Calculations on platinum diffusing through bulk rhodium with PBEsol (remark: the same calculation in r2SCAN missed its lab check) yield an energy of substitutional Pt relative to the lowest-energy Pt configuration there of 0.00 eV and an excess energy of the Pt_Rh–V_Rh defect complex over the most favorable Pt state there of 1.93 eV.
With r2SCAN, we obtain for Pt diffusion along the (10-11)[1-210] symmetric tilt grain boundary in hcp Ru (remark: this method missed its lab check) an energy of substitutional Pt relative to the lowest-energy Pt configuration there of 0.00 eV and an excess energy of the Pt_Ru–V_Ru defect complex over the most favorable Pt state there of 1.68 eV.